formula	system	method	remark	initial-state Ga 2p core-level shift (CLS) in binding energy vs. pristine bulk, mean over 3 atoms 3.4 Å from the defect centre [eV]	initial-state Ga 2p core-level shift (CLS) in binding energy vs. pristine bulk, mean over 5 atoms 4.2 Å from the defect centre [eV]	initial-state Ga 2p core-level shift (CLS) in binding energy vs. pristine bulk, mean over 3 atoms 5.0 Å from the defect centre [eV]
ZB GaAs	Te_As-Zn_Ga complex, defect charge of 0	r2SCAN	such values missed their lab check, which had only other elements; one k-point can split like atoms by about 0.3 eV	0.21	-0.06	-0.12